DFT results

Crystal	Symmetry	Theory	5d-projected electron count per La site in the occupied bands	Occupied La 5d band center relative to the Fermi level [eV]	4f-projected electron count per La site in the occupied bands	Occupied La 4f band center relative to the Fermi level [eV]	5d-projected electron count per Au site in the occupied bands	Occupied Au 5d band center relative to the Fermi level [eV]
La3Au2Sn4	C2/m, #12	r2SCAN	2.1	-2.22	0.1	-1.75	9.6	-5.01